Simulation summary

Task: estimate the PBEsol result for a Ge_Ga center (site 1 of 6) in ordered GaP0.5As0.5 (P3m1) (1 in 18) (remark: doubtful).
Answer: net spin moment of the cell 0.350 μB and largest spin moment on one atom 0.046 μB

Task: estimate the PBE result for a N_O center (next to 1 W) in ordered W0.5Mo0.5O3 (P4cc) (1 in 24) (remark: doubtful).
Answer: net spin moment of the cell 1 μB